First-principles data

Q: What does PBEsol give for trigonal InGaPAs(11-20) (space group P3m1) (4.1 Å thick layer)?
A: The computed band gap is 1.7 eV.

Task: estimate the PBEsol result for monoclinic Bi3SbSe2Te4 (space group Cm) (remark: without LO-TO splitting).
Answer: highest zone-center phonon 162 cm-1

Q: What does RPBE give for tetragonal Pb2ZrTiO6 (space group P4mm) (remark: doubtful: it includes the strain energy of another functional's geometry)?
A: The formation energy is -2.2 eV/atom.

Q: What does PBEsol give for a neutral Zn interstitial in Zn2InAl3O8 (space group Cm) (28-atom cell)?
A: The computed widest gap near the Fermi level is 1.189 eV and the computed gap between filled and empty levels is 0.828 eV.

Q: What does PET-OMat-S (machine-learned potential) give for α-Ge(110) (d_slab = 6.0 Å, hydrogen termination)?
A: The surface energy relative to the bulk and H2 molecules is 0.251 J/m².

Q: What does PBE+D3(BJ) give for a sheet of Bi3SbTe6 (space group Cm) (1 layer)?
A: The cleavage energy is 0.5 J/m2.

Q: What does MACE-MPA-0 (machine-learned potential) give for CoPd2Ni3 (space group Amm2)?
A: The shear modulus (Hill average) is 83.97 GPa, the Young's modulus (Hill average) is 219.3 GPa, the Poisson's ratio (Hill average) is 0.306, the longitudinal speed of sound in a polycrystal is 5.521 km/s, the transverse speed of sound in a polycrystal is 2.918 km/s and the elastic Debye temperature is 417.7 K.

Task: estimate the PBE0@PBE result for zincblende AlP(110) (9.7 Å thick layer).
Answer: computed band gap 2.3 eV
In experiments on bulk AlP (F-43m), the band gap is 2.45 eV (300 K).